Simulation summary

Compound, Symmetry, Case, Functional, Remark, Result
isolated Pt adatom at a close-packed step edge of Rh(100), -, -, transition-state theory on r2SCAN+rVV10 with PBEsol's prefactor, "this method missed its lab check on barriers; the program warned about an electronic state; the slab's magnetism may be an artefact; the prefactor is assumed, and may be tenfold off", rate constant k(25 °C) per path for descent of the step by the exchange mechanism 8e-08 s⁻¹; rate constant k(100 °C) per path for descent of the step by the exchange mechanism 0.00064 s⁻¹; rate constant k(250 °C) per path for descent of the step by the exchange mechanism 18 s⁻¹; rate constant k(400 °C) per path for descent of the step by the exchange mechanism 5400 s⁻¹
amorphous InGaZnO_x (In/Ga/Zn molar ratio 1/3/6), -, "Ga atom (bonded to 4 O; 3.08 Å from the defect) at interstitial H (charge -1; as a hydroxyl; nearest metals Zn at 2.4 Å, Zn at 2.4 Å, Ga at 2.6 Å, In at 2.7 Å and Ga at 3.0 Å)", DFT-r2SCAN, "such values missed their lab check; a learned potential made the glass; metals trap two of the electrons, and in HSE06 such forms are almost never as stable as charge +1; includes a lasting rearrangement of the glass; the sign means little, as η is near 1", ⁷¹Ga NMR quadrupolar coupling parameter C_Q 16.4 MHz; EFG asymmetry parameter η 0.92
one Nb dopant at a first-layer Al lattice site of the Al(111) slab, -, -, r2SCAN+rVV10 on rescaled rev-vdW-DF2 geometries, the same calculation in rev-vdW-DF2 missed its lab check on pure metals, "substitution energy of Nb for Al relative to bulk Nb and bulk Al -0.50 eV; E_seg (vs. equivalent site 4.7 Å deep, negative when this site is preferred) 0.77 eV"
AbC BaC-stacked antiparallel heterobilayer of MgBr₂ on HfSe₂, -, "sites lettered from the bottom, anions in capitals, strained to a common lattice", HSE06 on r2SCAN+rVV10 geometries, not checked against measurements, absolute Γ-point VBM position (referenced to the vacuum above) -6.110 eV; VBM weight on layer 1 from the bottom 100 %; VBM weight on layer 2 from the bottom 0.00 %; conduction band minimum at M relative to the top vacuum level -4.733 eV; layer 1 contribution to the CBM (layers counted from the bottom) 100 %; layer 2 contribution to the CBM (layers counted from the bottom) 0.00 %
titanium carbide, #225, "Be diffusion via vacancies, on Ti's site, paired with a vacancy of Ti", RPBE on r2SCAN geometries, "not checked against measurements; a lower path may be missing; may be too low, as another hop didn't converge; activation energies built on it missed their lab check", "migration barrier in all three dimensions 4.33 eV; highest saddle-point energy for solute jumps, relative to the most stable solute–vacancy pair 2.93 eV"
gas-phase dissociation MgCp(vinyl) → Mg(vinyl) + Cp, -, -, ωB97M-V//ωB97X-D3(BJ), not checked against measurements, dissociation energy at 0 K 3.68 eV
amorphous In-Ga-Zn oxide (In:Ga:Zn = 1:1:4), -, "Zn atom (bonded to 5 O; 3.68 Å from the defect) at an O vacancy holding two H (charge +2; as one H on metal and a hydroxyl; the missing O was bonded to 1 In, 1 Ga and 2 Zn; nearest metals Ga at 1.9 Å, Zn at 2.0 Å, In at 2.6 Å, Ga at 3.3 Å and Zn at 3.5 Å)", DFT-r2SCAN, such values missed their lab check; a learned potential made the glass; the structure isn't a minimum in HSE06, nuclear quadrupole coupling constant C_Q of ⁶⁷Zn 14.5 MHz; EFG asymmetry parameter η 0.88
hydroxylated (1̄11) facet of m-HfO₂ bearing 2.3 terminal and 2.3 bridging OH groups plus 2.3 adsorbed H₂O per nm², -, "Si atom (bonded to 3 C and Cl) of intact adsorbed SiMe3Cl, coverage 0.76 per nm²", r2SCAN on r2SCAN+rVV10 geometries, -, Bader atomic charge q(Si) in the electronic ground state 2.79 e; atoms-in-molecules (AIM) charge on Si with the core vacancy present and its charge counted 1.88 e; change in adsorbate Bader electron population from the ground state to the core-hole state (overestimates electron transfer) 0.09
K_Ba–V_O co-doped perovskite BaTiO₃ (2 K_Ba and 1 V_O in 8 formula units), -, "lowest arrangement found, stress-free, space group Cm, pseudocubic axes a ≤ b ≤ c, single domain at 0 K and fixed strain", DFT (LDA), "the same calculation in r2SCAN+rVV10 missed its lab check; the cell is polar, so this may be a frozen ferroelectric's response", average static dielectric constant 64.7; static dielectric constant along a 78.9; b-axis static k value 78.9; total (ionic + electronic) dielectric constant in the c direction 36.3
SiO₂ on the (110) surface of Si₀.₇₅Ge₀.₂₅ constrained in plane to the silicon lattice, -, O atom (bonded to 2 Si at 1.62 Å with an angle of 128°; 2.2 Å from the defect's centre; 5.3 Å into the amorphous SiO2 from the interface) at a Si dangling bond (backed by three O) with added Cl (charge 0; 4.6 Å into the amorphous SiO2 from the interface) in a stack, HSE06 ΔSCF, atoms' shifts narrowly missed their lab check; one small model of the interface, O 1s chemical shift from the average binding energy in the bulk-like region of the amorphous SiO₂ in the absence of the defect 0.02 eV
amorphous InGaZnO_x (In/Ga/Zn molar ratio 2/1/3), -, "O atom (bonded to 2 In and 2 Zn at 1.97 to 2.28 Å), defect-free, quenched sample 6", HSE06 on r2SCAN geometries, such values missed their lab check; a learned potential made the glass, ¹⁷O quadrupole coupling constant (C_Q) 2.59 MHz
SiO₂ on the (001) surface of Si₀.₅Ge₀.₅ constrained in plane to the silicon lattice, -, "Si atom (bonded to 1 H at 1.48 Å, 2 O at 1.64 to 1.65 Å and 1 Si at 2.31 Å; bonded to the added H; 0.2 Å into the Si0.5Ge0.5 from the interface) at interstitial H (charge 0; spin moment 1 μB; 0.6 Å into the amorphous SiO2 from the interface) in a stack", HSE06 ΔSCF, atoms' shifts narrowly missed their lab check; one small model of the interface; the alloy is an ordered stand-in; the mean of any spin-split line; includes a wider rearrangement of the stack; the frozen core made Si's shifts 12% too large in test molecules, ΔEB(Si 2p) relative to the same atom in the defect-free system -0.25 eV
pristine GaN(101̄0), -, "etch step (*N)2(*NH)GaBr → the surface without it + GaBr(g) (GaBr leaving; once the site has reacted with 1 HBr), 0.99 nm² cell", r2SCAN+rVV10, -, "energy of the highest occupied state of the initial slab, referenced to vacuum -6.33 eV; position of the slab's lowest empty level prior to reaction, with the vacuum level set to zero -4.34 eV; E_HOMO − E_vac of the slab (after the step, any gaseous product desorbed) -5.53 eV; lowest unoccupied energy level of the slab relative to vacuum after the reaction step and removal of any gaseous product -5.03 eV"
"HCl(ads) → Cl(ads) + H(ads) on PtSi(011) (Si termination, axes b < a < c) with 7.6 Pt nm⁻² preadsorbed", -, 1.58 nm² cell, harmonic transition-state theory on RPBE//rev-vdW-DF2, the surface itself rearranges; the layer rearranges into a lower form than its reference; the layer has a lower arrangement that the search missed; the saddle has no imaginary mode on a rigid slab, "log10 kb (s⁻¹ per site, unit coverages) at 300 °C -1.7"
"the aqueous cleavage of the Si-C bond of Si(OH)3-CF3 (a cluster model of a low-k film, as made or after a plasma) by F⁻", -, "3 further explicit waters, etchant at 1 mol/L, associative path", B3LYP-D4/C-PCM, this method missed its lab check, ΔG at 25 °C from the lower to the upper of the two points defining the ωB97M-V barrier 65.9 kJ mol⁻¹
"SnS-type monolayer of Sn₂SSe (Sn and S above, Sn and Se below)", -, "in a form with the cell's two metals shifted opposite ways, on the polar form's lattice", DFT-r2SCAN, not checked against measurements, total energy with respect to the polar structure 93.56 meV per 4-atom cell
tungsten disilicide, #139, "W_Si–Si_i defect pair, lowest such form found", PBEsol + dilute-defect thermodynamics with r2SCAN vibrations, not checked against measurements; may not be converged with the cell's size, "log10 of the equilibrium defect site fraction (per lattice site) at 400 °C, on-stoichiometry -64.7; log10 of the equilibrium defect site fraction (per lattice site) at 400 °C, 0.2 at.% Si excess -76.8; log10 of the equilibrium defect site fraction (per lattice site) at 400 °C, 0.2 at.% W excess -45.0"
polar orthorhombic (Pca21) Hf0.5Zr0.5O2 with Ce on 12.5% of the cation sites, -, "(111) film at -2% biaxial strain, one quasi-random Hf14Zr14Ce4O64 cell, uniform polarization reversal through the tetragonal structure", DFT (LDA), the same calculation in r2SCAN+rVV10 missed its lab check; real films switch at far lower fields, "intrinsic coercive field for forward switching, from the steepest slope of the energy path 8.1 MV/cm; intrinsic coercive field for backward switching, from the steepest slope of the energy path 6.3 MV/cm"
H interstitial near the Ge(001) interface with Al₂O₃, -, "2.2 Å into the Ge from interface 2, the lower (001) face of Ge against Al2O3, bonded to 1 O at charge +1, bonded to 1 Ge at charge -1", DFT-HSE06, one site in one model; shallow levels aren't counted; its depth differs with its charge, equilibrium charge state for any Fermi level position in the Ge gap 1 e
single-electron reduction of the [WO₂Cl₂(OH)(H₂O)]⁻ anion to the [WOCl₂(OH)₃]²⁻ dianion in aqueous solution, -, -, ωB97M-V/SMD//B3LYP-D4 with no outer waters and a literature proton hydration energy, this method missed its lab check; the method's mean absolute error on like measurements is 0.49 V, standard electrode potential vs SHE -0.63 V
"4H-SiC(0001), with one H on each top Si atom", -, "etch step (*C)3Si• + ClF3(g) → (*C)3SiF + ClF2(g) (the dangling bond taking F from ClF3), 0.98 nm² cell", RPBE//r2SCAN+rVV10, "not checked against measurements; a state is metallic, and so sensitive to the k-mesh; on the hexagonally stacked one of this polytype's two terraces", ΔE_rxn from isolated reactants to adsorbed products (before desorption) -4.36 eV
C(100)-(2×1):H diamond with one H per dimer C, -, "etch step (*C)2(*CH)CH + CF3(g) → (*C)2(*CH)C• + CHF3(g) (CF3• taking H), 1.01 nm² cell", HSE06-D3(BJ)//r2SCAN+rVV10, not checked against measurements, binding energy of the reactant to the surface (negative if bound) -0.13 eV; energy of reaction for infinitely separated reactants and products -0.05 eV; ΔE_rxn from isolated reactants to adsorbed products (before desorption) -0.33 eV; desorption energy of the gas-phase product 0.27 eV
interstitial H near the interface of orthorhombic Hf0.5Zr0.5O2(100) on amorphous Al2O3, -, "3.6 Å into the amorphous Al2O3 from interface 1, bonded to 1 O at charge +1, bonded to 2 Al at charge -1", HISS, one site in one model; a metastable level in HSE06; includes a wider rearrangement of the stack; the same calculation in HSE06 missed its lab check, defect charge transition energy (+1/0) above the valence band edge of orthorhombic Hf₀.₅Zr₀.₅O₂ 6.34 eV
Fe5 cluster on Cu(111), -, unreacted with the surface, r2SCAN+rVV10, this method missed its lab check, flat-lying to heaped or upright conversion energy 0.00 eV
β-Si3N4(0001) with 6.0 NH2 and 6.0 NH per nm², -, "W atom (in Cl3H3N2W; bonded to N and 3 Cl, and to N of the surface) of the adsorbed product of the step N-WCl4* + N2H4 → N-WCl3(NHNH2)* + HCl (earlier: WCl5 binds at N-H and loses Cl as HCl), coverage 0.67 per nm²", PBEsol ΔSCF on r2SCAN+rVV10 geometries, "its lab check passed, but had no case like this; its calibration, in a metal, may not carry over; the product may have lower forms; about the mean of a spin-split line; less sure for a transition metal in a compound", "W 4f7/2 BE (vs. E_vac of the adsorbate-free surface, one-point calibration to experiment) 36.76 eV"
amorphous InGaZnO_x (In/Ga/Zn molar ratio 5/1/3), -, "O atom (bonded to 4 Zn; 3.93 Å from the defect) at an O vacancy with one H 3.0 Å away (charge -1; as H on metal; the missing O was bonded to 1 Ga and 2 Zn; the metals nearest to the vacant site are Ga at 1.6 Å, Zn at 1.7 Å, Zn at 2.0 Å, Zn at 3.0 Å and Zn at 3.2 Å)", DFT-r2SCAN, "not checked against measurements; a learned potential made the glass; it may ionize in a larger cell; metals trap two of the electrons, and in HSE06 such forms are almost never as stable as charge +1; without the cell's charged background, about 0.2 eV higher per unit of positive charge; with the core hole its sign may differ", "O 1s XPS binding energy shift (initial-state approximation) referenced to the mean of all O sites in the defect-free film -0.21 eV; O 1s BE shift (initial state only, same atom, defective minus pristine) -0.01 eV"
beryllium-doped 4H-SiC (P6_3mc) with [Be_Si] = 7.6×10²⁰ cm⁻³ (1.56% of that sublattice), -, "periodic array of neutral dopants, site beside 4 C (hexagonal), at the undoped r2SCAN lattice, site symmetry 3m, no spin-orbit coupling", TASK on r2SCAN geometries, "not checked against measurements; another form is close in energy, and other methods may prefer it; its carriers are neither clearly free nor bound", magnetic moment per impurity atom 1.05 μB; Be magnetic moment 0.04 μB; magnetic moment on the ligands of Be 0.37 μB
manganese-containing Σ = 13 (510)[001] symmetrical tilt boundary in body-centred cubic Mo, -, "substituting for Mo, 1.32 solute atoms per nm²", DFT (LDA), the functionals differ on the solute's moment, "m_Mn, magnetic moment of the Mn solute 0.00 μB"
amorphous InGaZnO_x (In/Ga/Zn molar ratio 2/3/1), -, "O atom (bonded to 2 In, 1 Ga and 1 Zn; 2.15 Å from the defect) at an O vacancy with one H 6.0 Å away (charge -1; as H on metal; the missing O was bonded to 1 In and 2 Ga; the metals nearest to the vacant site are In at 2.0 Å, Zn at 2.3 Å, Ga at 2.5 Å, Ga at 3.0 Å and In at 3.1 Å)", HSE06 on r2SCAN geometries, "such values missed their lab check; a learned potential made the glass; it may ionize in a larger cell; metals trap two of the electrons, and in HSE06 such forms are almost never as stable as charge +1", ¹⁷O quadrupole coupling constant (C_Q) 3.63 MHz
amorphous In-Ga oxide (In:Ga = 1:1), -, "O atom (bonded to 2 Ga; 2.33 Å from the defect) at an O vacancy with one H 2.5 Å away (charge -1; as H on metal; the missing O was bonded to 3 In; the metals nearest to the vacant site are In at 1.6 Å, In at 1.9 Å, In at 2.2 Å, Ga at 3.2 Å and In at 3.5 Å)", DFT-r2SCAN, "such values missed their lab check; a learned potential made the glass; metals trap two of the electrons, and in HSE06 such forms are almost never as stable as charge +1", ¹⁷O quadrupole coupling constant (C_Q) -6.06 MHz; EFG asymmetry parameter η 0.77
(2×1)-reconstructed Si₀.₅Ge₀.₅(100) surface with every dimer atom capped by a single Cl, -, "one impact of a neutral 25 eV Ar atom, incident along the normal, aimed at a point 0.1 Å from the highest atom, which is Cl, on a line that passes 0.10 Å from Cl 2.0 Å above the top and 0.75 Å from Ge at the top, slab at 0 K", r2SCAN+rVV10 on r2SCAN geometries, "not checked against measurements; not converged with the k-mesh; one trajectory, not a mean", "ΔE from the pre-impact slab and free projectile to the relaxed slab and everything that left it, at rest 6.82 eV"
nickel monoaluminide, #221, "Ti_Al–O_Ni pair with O off-center, CsCl type structure, 108-site supercell, 4.50 Å apart, on lattice sites 4.75 Å apart, sharing no host neighbours, O beside 4 Al and 1 Ni", DFT-r2SCAN, -, d_min(O-Al) 1.96 angstrom; O off-site displacement 1.17 angstrom